Formula; Space group; System; Functional; Work function [eV]
hexagonal TaTiSi2; P-6m2, #187; (010) surface, 4.4-Å-thick slab; vdW-DF-cx; 3.29